[HSE06] orthorhombic Ti3Mn (space group Immm, orthorhombic): lowest zone-center optical phonon frequency (negative if imaginary) = 84.88 cm⁻¹